Ba2In3Bi5 (Ibam) / r²SCAN+rVV10 / ⟨V_Bader⟩(Ba): 32.1 Å³ / ⟨V_Bader⟩(In): 29.2 Å³ / ⟨V_Bader⟩(Bi): 40.6 Å³
Sc6MgIn (P4/mmm) / DFT (r2SCAN) / ⟨V_Bader⟩(Sc): 20.7 Å³ / ⟨V_Bader⟩(Mg): 25.4 Å³ / ⟨V_Bader⟩(In): 40.9 Å³
Ca2ScWO6 (P2_1/c) / r²SCAN+U / ⟨V_Bader⟩(Ca): 11.6 Å³ / ⟨V_Bader⟩(Sc): 8.2 Å³ / ⟨V_Bader⟩(W): 9.5 Å³ / ⟨V_Bader⟩(O): 13.4 Å³
Nb2Zn3Ga3 (Pmmm) / DFT (r2SCAN) / ⟨V_Bader⟩(Nb): 15.5 Å³ / ⟨V_Bader⟩(Zn): 14.1 Å³ / ⟨V_Bader⟩(Ga): 15.8 Å³
Ti3Ga (I4/mmm) / DFT (r2SCAN) / ⟨V_Bader⟩(Ti): 14.3 Å³ / ⟨V_Bader⟩(Ga): 22.7 Å³
NiCu3Au4 (Pmmm) / DFT (r2SCAN) / ⟨V_Bader⟩(Ni): 10.9 Å³ / ⟨V_Bader⟩(Cu): 10.8 Å³ / ⟨V_Bader⟩(Au): 17.9 Å³
Sr2CoPtO6 (P-1) / r²SCAN+U / ⟨V_Bader⟩(Sr): 15.4 Å³ / ⟨V_Bader⟩(Co): 7.4 Å³ / ⟨V_Bader⟩(Pt): 11.3 Å³ / ⟨V_Bader⟩(O): 11.9 Å³
K3NpV2Se6 (C2/m) / r²SCAN+rVV10 / ⟨V_Bader⟩(K): 20.8 Å³ / ⟨V_Bader⟩(Np): 20.4 Å³ / ⟨V_Bader⟩(V): 11.7 Å³ / ⟨V_Bader⟩(Se): 33.1 Å³
Ge3Te2Se (Pmmn) / r²SCAN+rVV10 / ⟨V_Bader⟩(Ge): 19.7 Å³ / ⟨V_Bader⟩(Te): 32.2 Å³ / ⟨V_Bader⟩(Se): 27.7 Å³
Na3AgIn2 (Fd-3m) / DFT (r2SCAN) / ⟨V_Bader⟩(Na): 13.1 Å³ / ⟨V_Bader⟩(Ag): 27.7 Å³ / ⟨V_Bader⟩(In): 46.1 Å³
SrAg10In2 (Fmmm) / DFT (r2SCAN) / ⟨V_Bader⟩(Sr): 19.7 Å³ / ⟨V_Bader⟩(Ag): 20.2 Å³ / ⟨V_Bader⟩(In): 20.1 Å³
molybdenum dioxydibromide (Cc) / r²SCAN+rVV10 / ⟨V_Bader⟩(Mo): 10.2 Å³ / ⟨V_Bader⟩(O): 14.4 Å³ / ⟨V_Bader⟩(Br): 36.0 Å³
K2ScNpS4 (P2/m) / r²SCAN+rVV10 / ⟨V_Bader⟩(K): 20.6 Å³ / ⟨V_Bader⟩(Sc): 10.7 Å³ / ⟨V_Bader⟩(Np): 20.7 Å³ / ⟨V_Bader⟩(S): 31.6 Å³
BaAlSi (Pnma) / DFT (r2SCAN) / ⟨V_Bader⟩(Ba): 29.0 Å³ / ⟨V_Bader⟩(Al): 16.6 Å³ / ⟨V_Bader⟩(Si): 37.4 Å³
MgZrZn11 (C2/m) / DFT (r2SCAN) / ⟨V_Bader⟩(Mg): 5.4 Å³ / ⟨V_Bader⟩(Zr): 17.3 Å³ / ⟨V_Bader⟩(Zn): 15.8 Å³
dipotassium ditungstate (P2_1/c) / DFT (r2SCAN) / ⟨V_Bader⟩(K): 19.4 Å³ / ⟨V_Bader⟩(W): 9.0 Å³ / ⟨V_Bader⟩(O): 14.8 Å³